Simulation summary

crystal & system & method & remark & result \\
\hline
Cl-terminated monoclinic HfO$_{2}$($\bar{1}$11) (2.3 terminal and 6.9 bridging Cl nm⁻²) & reaction Cl* + BuSH → SBu* + HCl (BuSH = butanethiol), surface cell area 1.31 nm², p = 10 Pa & transition-state theory on ωB97M-V//r²SCAN+rVV10 & r2SCAN+rVV10 missed its lab check on sticking probabilities; includes the strain of a crowded layer & E$_{a}$(from adsorbed state, 250 °C) in the Arrhenius rate law 1.86 eV; log10 of the forward rate constant from the adsorbed state (s⁻¹) at 250 °C -6.8; log10 of the backward rate constant (s⁻¹) at 250 °C 0.3; lg of the reactive collision probability at the surface at 250 °C -19.0 \\
a-Al$_{2}$O$_{3}$ (7.2 OH/nm²) & MoCl5 adsorbed on a full inhibitor layer of (dimethylamino)trimethylsilane (bound by SiMe3(NMe2) + H* → SiC3H9* + C2H7N; 2.7 per nm²), less one molecule per cell,, surface cell area 1.11 nm², p = 10 Pa & transition-state theory on optB88-vdW//r²SCAN+rVV10 & not checked against measurements; one patch of a glass that a learned potential made; the slab has a lower form; with estimated vibrations & log10 of the equilibrium fractional coverage of the molecular (non-dissociated) precursor state at 400 °C, ignoring its reactions -1.3 \\
gas-phase dissociative electron attachment e⁻ + SiMe2(OH)2 → SiMe(OH)2⁻ + CH3 & - & PBE0-D3(BJ)//ωB97X-D3(BJ) & not checked against measurements & E$_{th}$ (thermochemical, 0 K) 2.98 eV \\
SiHOC(CH3)(CHC(CH3)(O)) adsorbed on Si-terminated PtSi(011) (axes b < a < c) & - & optB88-vdW//rev-vdW-DF2 & the same calculation in rev-vdW-DF2 missed its lab check & energy of formation from CH$_{4}$(g), H$_{2}$O(g), SiH$_{4}$(g) and H$_{2}$(g) 2.35 eV \\